Calculated properties

## glassy GeSe2, reaction Ge-Se + H2O → Ge-OH + H-Se of one molecule with one Ge-Se bond, a single typical 2.4 Å bond between the attacked Ge (bound to 4 Se) and the leaving Se (bound to 2 Ge, bond angle 101°)
r2SCAN+rVV10 results
remark: a learned potential made the glass; the highest of 2 saddles
zero-point vibrational energy (ZPVE) correction to the saddle-point energy relative to the free molecule and the gas-free glass: 0.06 eV